Crystal & Symmetry & Method & Result & observed \\
\hline
In$_4$Al$_2$N$_3$As$_3$ & P3m1, no. 156 & DFT-r2SCAN & D$_{calc}$ 5.488 g/cc; average nearest-neighbour interatomic distance 2.260 angstrom; cell parameter a 3.775 angstrom; c-axis lattice parameter 19.12 angstrom; avg. NN distance at the Al site (4 neighbors) 2.331 angstrom & - \\
CdHg5 & P-62m & DFT-PBEsol & D$_{calc}$ 13.42 g/cc; average nearest-neighbour interatomic distance 3.140 angstrom; cell parameter a 5.605 angstrom; c-axis lattice parameter 5.075 angstrom; avg. NN distance at the Hg site (12 neighbors) 3.196 angstrom & - \\
CsCl-type InLa & Pm-3m & DFT-r2SCAN & D$_{calc}$ 6.804 g/cc; average nearest-neighbour interatomic distance 3.426 angstrom; cell parameter a 3.956 angstrom; avg. NN distance at the In site (8 neighbors) 3.426 angstrom & a = 3.985 Å (CsCl type, 298 K) \\
MoZr$_2$N (molybdenum zirconium nitride) & Immm, no. 71 & DFT-r2SCAN & D$_{calc}$ 7.238 g/cc; average nearest-neighbour interatomic distance 2.139 angstrom; cell parameter a 3.343 angstrom; b 3.984 angstrom; c-axis lattice parameter 10.07 angstrom; avg. NN distance at the Mo site (2 neighbors) 1.992 angstrom & - \\
La$_4$TiAsTe$_2$ & P2/m, no. 10 & DFT-r2SCAN & D$_{calc}$ 5.841 g/cc; average nearest-neighbour interatomic distance 3.095 angstrom; cell parameter a 7.930 angstrom; b 4.346 angstrom; c-axis lattice parameter 8.004 angstrom; cell angle beta (conventional cell) 105.8 degrees & - \\
Mg-Rh-Zn compound Mg$_5$RhZn & P4/mmm, no. 123 & DFT-r2SCAN & D$_{calc}$ 3.523 g/cc; average nearest-neighbour interatomic distance 2.756 angstrom; cell parameter a 4.536 angstrom; c-axis lattice parameter 6.640 angstrom; avg. NN distance at the Zn site (12 neighbors) 3.042 angstrom & - \\
ZrFeCoSi (zirconium iron cobalt silicide) & P4$_2$22, no. 93 & DFT-PBEsol & D$_{calc}$ 7.575 g/cc; average nearest-neighbour interatomic distance 2.464 angstrom; cell parameter a 6.016 angstrom; c-axis lattice parameter 5.672 angstrom; mean first-shell distance ⟨R⟩ for the Zr site 2.729 angstrom & - \\
In$_6$AlP$_2$Sb$_5$ & R3m, no. 160 & DFT-r2SCAN & D$_{calc}$ 5.216 g/cc; average nearest-neighbour interatomic distance 2.683 angstrom; cell parameter a 4.462 angstrom; c-axis lattice parameter 76.81 angstrom; avg. NN distance at the Al site (4 neighbors) 2.570 angstrom & - \\